In<sub>5</sub>CN<sub>4</sub> in I4/m, biaxially strained by +0.75% in the (110) plane | PBEsol | calculated band gap 0.0 eV
Hf2FeCu in P4/mmm | HISS | calculated band gap 0.0 eV
Co<sub>2</sub>O<sub>3</sub> (cobalt(III) oxide) in Ia-3 | MACE-MPA-0 (machine-learned potential) (remark: without LO-TO splitting) | top optical phonon 444 cm⁻¹
KBrF<sub>6</sub> (potassium hexafluorobromate) in R-3m | PBEsol | density 2.933 g/cm³ | mean distance to the nearest neighbour 2.034 Å | lattice constant a 5.483 Å | lattice constant c 15.20 Å | mean distance from the K site to its 12 nearest neighbours 3.093 Å
C<sub>26</sub>H<sub>8</sub>Br<sub>2</sub>F<sub>14</sub>N<sub>2</sub>O<sub>4</sub> in P-1 | PBE0 | calculated smallest direct gap 3.269 eV
C<sub>8</sub>H<sub>26</sub>Al<sub>2</sub>N<sub>4</sub> in P-1 | HSE06+D3 | volume 8 Å³ per atom
Cd<sub>8</sub>Se<sub>5</sub>STe<sub>2</sub> in F222 | r²SCAN | density of states within about 0.4 eV of the Fermi level 0.277 states/eV per atom
Al<sub>6</sub>P<sub>4</sub>SbAs in C222 | PBEsol (remark: doubtful) | static permittivity 11